First-principles data

Task: estimate the MS2 result for cubic ordered AlSb₀.₇₅As₀.₂₅ in P4̄3m (remark: doubtful: it includes the strain energy of another functional's geometry).
Answer: enthalpy of mixing ΔH_mix from the F4̄3m end members AlAs and AlSb 25.22 meV per atom